Calculated properties

Q: What does transition-state theory on rev-vdW-DF2//r2SCAN+rVV10 give for the reaction O-H* + Ru(EtCp)2 → O-Ru(EtCp)* + EtCpH (Ru(EtCp)2 = bis(ethylcyclopentadienyl)ruthenium) at a full inhibitor layer of hexamethyldisilazane (bound by SiMe3(NHSiMe3) + H* → SiC3H9* + SiC3H11N; 2.8 per nm²), less one molecule per cell, on a-SiO2 (4.1 OH/nm²) (cell footprint 1.45 nm², gas pressure set to 10 Pa) (remark: not checked against measurements; one patch of a glass that a learned potential made; the slab has a lower form; with estimated vibrations)?
A: The log10 of the net rate per site in s⁻¹ at 150 °C, ignoring competing reactions is -23.8, the log10 of the net rate per site in s⁻¹ at 250 °C, ignoring competing reactions is -19.9 and the log10 of the net rate per site in s⁻¹ at 350 °C, ignoring competing reactions is -17.2.

Task: estimate the PBE0-D3(BJ)//ωB97X-D3(BJ) result for the gas-phase dissociative electron attachment e⁻ + AuCl(PMe3) → Au(PMe3)⁻ (as loosely held pieces) + Cl (remark: not checked against measurements).
Answer: thermochemical threshold at 0 K 3.57 eV

Task: estimate the LAK on r2SCAN geometries result for a Ga atom (bonded to 4 O at 1.85 to 1.88 Å) (the higher in coupling of 2 such) in amorphous Ga2O3 (defect-free, quenched sample 4) (remark: such values missed their lab check; a learned potential made the glass).
Answer: ⁷¹Ga C_Q 35.2 MHz

Q: What does r2SCAN give for an O atom (neighbours Ga at 1.88 Å (which has 4 O), Ga at 1.89 Å (4 O), Ga at 2.01 Å (4 O); 2.16 Å from the defect) at an O vacancy holding one H (charge +1; as H on metal; the missing O was bonded to 2 In and 2 Ga; nearest metals Ga at 1.8 Å, In at 2.1 Å, Ga at 2.3 Å, In at 2.5 Å and In at 3.6 Å) in amorphous InGaZnO4 cooled from the melt at 270 K/ps (remark: not checked against measurements; a learned potential made the glass; without the cell's charged background, about 0.2 eV higher per unit of positive charge; with the core hole its sign may differ)?
A: The ΔEB(O 1s, initial state) with respect to the pristine-film O average is 0.62 eV and the initial-state chemical shift of the O 1s XPS binding energy from the same atom's defect-free value is 0.82 eV.